Simulation summary

DD-PBE0 on HSE06 geometries gives a H_i center in corundum (Al2O3) (charge 0, spin 1/2, about S6 symmetry, nucleus: Al with 6 O at 1.85 to 1.97 Å, 5.51 Å from the atom with the most spin, mean of 6 alike) (remark: this charge is never the stable one) a ²⁷Al quadrupolar coupling constant of 2.03 MHz and a net unpaired spin inside the atomic Voronoi polyhedron of 0.000 electrons.

HSE06 ΔSCF on r2SCAN geometries predicts that the H_i–C_N complex in AlN (charge 0, atom: C with 1 H at 1.09 Å and 4 Al at 1.94 to 1.99 Å, part of the defect) (remark: such values missed their lab check) has a C 1s BE shift referenced to the carbon-on-nitrogen defect with charge -1 of 2.30 eV.

r²SCAN gives an O atom (neighbours Ga at 1.80 Å (which has 4 O), Zn at 1.93 Å (4 O), Zn at 1.93 Å (4 O); 2.57 Å from the defect) at an O vacancy holding one H (charge +1; as H on metal; the missing O was bonded to 1 Ga and 2 Zn; nearest metals Ga at 1.6 Å, Zn at 2.0 Å, Zn at 2.1 Å, Zn at 3.4 Å and Ga at 3.6 Å) in a-InGaZnO4 at a low density of 5.24 g/cm³ (remark: such values missed their lab check; a learned potential made the glass) an oxygen-17 quadrupolar coupling C_Q of 5.57 MHz and an electric field gradient asymmetry parameter of 0.46.

B2GP-PLYP-D3(BJ)//ωB97X-D3(BJ) gives the polar dissociation of an isolated CrOCl4 molecule to CrCl4⁺ and O⁻ by electron impact (remark: not checked against measurements; spin-contaminated) a thermochemical reaction threshold ΔE(0 K) of 10.55 eV.

r2SCAN with spin–orbit coupling + Boltzmann transport with a constant mean free path gives BaBi3 (space group Pm-3m) (DFT-r2SCAN optimised crystal structure) (remark: not checked against measurements; without dispersion, so weakly bound layers or chains may lie too far apart; the lattice has imaginary phonons at 295 K in one or more functionals) a three-axis average of the transverse orbital MR at a field-mean free path product of 100 T nm of 1.7 %, a three-axis average of the transverse orbital MR at a field-mean free path product of 1000 T nm of 29 %, a longitudinal orbital MR (three-axis average, field × mean free path = 100 T nm) of 0.74 % and a longitudinal orbital MR (three-axis average, field × mean free path = 1000 T nm) of 13 %.

HSE06 on r2SCAN geometries (VASP) gives yttrium replacing gallium at the intrinsic stacking fault on the (111) plane in AsGa (space group F-43m) (q = 0) (remark: not checked against measurements) an E_seg at the site nearest the fault plane, negative for binding of -0.180 eV.

r2SCAN+rVV10//rev-vdW-DF2 predicts that the reaction Ir(CH2CHCH2)(CO)3* → Ir(CH2CHCH2)(CO)2* + CO* on Si-terminated IrSi(011) (axes b < a < c) (remark: the same calculation in rev-vdW-DF2 missed its lab check) has an ETS − EIS, with the adsorbed reactant as initial state of 0.29 eV and a transition-state energy relative to the gas-phase reactant of -3.24 eV.

ωB97M-V/SMD//B3LYP-D4 gives the aqueous oxidation of the Ge-Ge bond of GeH2(GeH3)-GeH3 (a cluster model of germanium) by H2O2 with H3O⁺ (3 further explicit waters, etchant at 1 mol/L, its parts already together, one-step oxidation) (remark: this method missed its lab check; probably too high, as this functional overestimates saddles with a long O-O bond) an electronic energy of the transition state relative to the separated reactants (2 Ge-O bonds form, Ge-Ge breaks, O-O breaks and H transfer) of 103.3 kJ/mol.

r2SCAN+rVV10 predicts that cubic rocksalt (B1) AlN with 16.7% gadolinium substitution on the cation sublattice (0 GPa, Al40Gd8N48 quasirandom supercell, single configuration) (remark: this method missed its lab check) has a total energy relative to the wurtzite structure of 425.1 meV per formula unit.

CCSD(T)//ωB97X-D3(BJ) predicts that the gas-phase dissociation AlH(iBu) → Al(iBu) + H (remark: not checked against measurements) has a BDE at 0 K of 2.00 eV.

rev-vdW-DF2//r2SCAN+rVV10 predicts that the reaction Si2H6(g) + H* → SiH3* + SiH4(g) (exchange with a surface group; the two bonds swap partners) at a surface Ge atom next to Ge on Si(001)-2x1:H (2.36 nm² supercell) (remark: not checked against measurements) has a forward reaction barrier from the adsorbed state of 2.05 eV, an ETS relative to separated reactants of 1.72 eV, an activation energy of the reverse reaction starting from the adsorbed products of 2.37 eV and an effective energy barrier including the desorption step (largest climb from any state to any later state) of 2.05 eV.

r2SCAN-D4//ωB97X-D3(BJ) gives the gas-phase ion-pair formation e⁻ + MoO2(NMe2)2 → MoO2(NMe2)⁻ + NMe2⁺ + e⁻ (remark: not checked against measurements; a ground state's spin is unsure; the ion is taken intact, though it has a lower isomer) a thermochemical reaction threshold ΔE(0 K) of 10.56 eV.